Computed values

Calculations on Li2CaBr4 [C2/m] with r2SCAN+D3(BJ)-ATM (remark: without LO-TO splitting) yield a highest phonon wavenumber at q = 0 (without LO–TO splitting) of 365 cm^-1.

With PBEsol, we obtain for ordered Sn0.5Ge0.5Pb3 [P3m1] (remark: without LO-TO splitting) a highest phonon wavenumber at q = 0 (without LO–TO splitting) of 159 cm^-1.

Calculations on ordered AlP0.4As0.6 [Cm] (at 6 GPa) with PBEsol (remark: without LO-TO splitting) yield a highest phonon wavenumber at q = 0 (without LO–TO splitting) of 461 cm^-1.

With PBEsol, we obtain for NiInCu2 [I-4m2] (remark: without LO-TO splitting) a highest phonon wavenumber at q = 0 (without LO–TO splitting) of 233 cm^-1.

Calculations on Ca2SF2 [P-3m1] (+4.5% shear strain between [0001] and [1-100]) with AM05 (remark: without LO-TO splitting) yield a highest phonon wavenumber at q = 0 (without LO–TO splitting) of 333 cm^-1.

With PBEsol, we obtain for NiPdIn4 [P4/mmm] (remark: without LO-TO splitting) a highest phonon wavenumber at q = 0 (without LO–TO splitting) of 187 cm^-1.

Calculations on CoGe2 [Cmce] (-1.5% biaxial strain in the (100) plane) with r²SCAN (remark: without LO-TO splitting) yield a highest phonon wavenumber at q = 0 (without LO–TO splitting) of 301 cm^-1.

With HSE06, we obtain for SrMgCuSi2 [I-4m2] (remark: without LO-TO splitting) a highest phonon wavenumber at q = 0 (without LO–TO splitting) of 409 cm^-1.

Calculations on Rb2CsNbSe4 [I-42m] with PBEsol (remark: without LO-TO splitting) yield a highest phonon wavenumber at q = 0 (without LO–TO splitting) of 314 cm^-1.

With PET-MAD-S 1.6 (machine-learned potential), we obtain for In4HgSeTe2 [P2/m] (at 4 GPa) (remark: without LO-TO splitting) a highest phonon wavenumber at q = 0 (without LO–TO splitting) of 149 cm^-1.

With PBEsol, we obtain for Rb4AlGa3Si2Ge2 [Imm2] (+2.4% uniaxial strain along [001]) (remark: without LO-TO splitting) a highest phonon wavenumber at q = 0 (without LO–TO splitting) of 417 cm^-1.

Calculations on M'-YTaO4 [P2/c] (+3% shear strain between [010] and [100]) with PBEsol (remark: without LO-TO splitting) yield a highest phonon wavenumber at q = 0 (without LO–TO splitting) of 802 cm^-1. Measurements on unstrained YTaO4 (M' (modified monoclinic), P2/c) find a highest zone-centre phonon of 818 cm⁻¹ (powder, Raman-active modes only, Raman spectroscopy).

With r²SCAN, we obtain for PdZn2 [Fm-3m] (remark: without LO-TO splitting) a highest phonon wavenumber at q = 0 (without LO–TO splitting) of 185 cm^-1.

With HSEsol, we obtain for Ti3Pt2Si [P4/mmm] (remark: without LO-TO splitting) a highest phonon wavenumber at q = 0 (without LO–TO splitting) of 374 cm^-1.

With r²SCAN, we obtain for Si5C3Ge2 [I-4m2] (remark: without LO-TO splitting) a highest phonon wavenumber at q = 0 (without LO–TO splitting) of 706 cm^-1.

With LDA+SOC, we obtain for LaOBr [P4/nmm] (remark: without LO-TO splitting) a highest phonon wavenumber at q = 0 (without LO–TO splitting) of 451 cm^-1.

Calculations on AgSn2 [Fm-3m] (on the lattice of CuSn2) with HISS (remark: without LO-TO splitting) yield a highest phonon wavenumber at q = 0 (without LO–TO splitting) of 156 cm^-1.

Calculations on BaFe2PAs [I4mm] (+1.5% uniaxial strain along [100], other dimensions held) with r²SCAN (remark: without LO-TO splitting) yield a highest phonon wavenumber at q = 0 (without LO–TO splitting) of 413 cm^-1.

Calculations on In4As2NP [Cm] (+1% uniaxial strain along [001]) with MACE-MPA-0 (machine-learned potential) (remark: without LO-TO splitting) yield a highest phonon wavenumber at q = 0 (without LO–TO splitting) of 430 cm^-1.

Calculations on Sr3AsSb [Pmmn] with SevenNet-0 (machine-learned potential) (remark: without LO-TO splitting) yield a highest phonon wavenumber at q = 0 (without LO–TO splitting) of 134 cm^-1.

Calculations on Rb2SeBr4 [I4/mmm] (+1% biaxial strain in the (110) plane) with PBEsol (remark: without LO-TO splitting) yield a highest phonon wavenumber at q = 0 (without LO–TO splitting) of 180 cm^-1.

With r²SCAN, we obtain for Al2Te5 [I4/m] (remark: without LO-TO splitting) a highest phonon wavenumber at q = 0 (without LO–TO splitting) of 348 cm^-1.

Calculations on RbAgF2 [R-3m] with PET-MAD-S 1.6+D3(BJ) (machine-learned potential) (remark: without LO-TO splitting) yield a highest phonon wavenumber at q = 0 (without LO–TO splitting) of 490 cm^-1.

With PBEsol, we obtain for Cu2In [Cmcm] (remark: without LO-TO splitting) a highest phonon wavenumber at q = 0 (without LO–TO splitting) of 221 cm^-1.